First-principles data

Formula	Symmetry	Case	Method	Computed band gap [eV]
MgMn2F6 (0001) surface	No. 148	10.1-Å-thick slab	LDA+U	3.73
RbK4F5	-	(110)-oriented slab, slab thickness ca. 11 Å, Miller indices {321} in the underlying cubic lattice, Tl substitution at the outermost K positions	HISS	6.30
CrPt5	No. 65	-	HISS	0.00
Ba2NiZn	R3m	-	HSE06	0.00
LiMgCl2Br	P21/m	(001) surface, 9.0 Å film	HSE06	5.87
CoNiSi	No. 62	-	HSE03	0.00
Ru6Al5P	Immm	-	HSE12s	0.00
HfGe2BiO8	No. 119	-	HSE06	0.00